Simulation summary

Calculations on PtFe (C2/m, #12) with DFT (PBEsol) yield a density of states within about 0.2 eV of the Fermi level of 0.786 states/eV per atom, a mean Fermi velocity of 3.456 10⁵ m/s, a spin polarisation near the Fermi level of -39.89 % and a largest spin moment on one atom of 2.854 μB. In the lab, PtFe (CuAuI type, P4/mmm) shows an ordered moment of 2.8 μB (for Fe, 300 K, ordered, moment parallel to c, neutron diffraction).

Calculations on ordered Sn0.25Si0.75 (Pm, #6) (fixed GeSi3 cell) with DFT (PBEsol) yield a lowest optical phonon at the zone centre (negative if imaginary) of -39.86 cm⁻¹.

With DFT (PBEsol), we obtain for B6N5P (R3) (-3.6% biaxial strain in the (0001) plane) a mean electron effective mass of 0.39 m_e.

With DFT (PBE), we obtain for Zr2Nb3N5 (R-3m, #166) (fixed Ru2Nb3N5 cell) a mean distance to the nearest neighbour of 2.181 Å and a mean distance from the Zr site to its 6 nearest neighbours of 2.213 Å.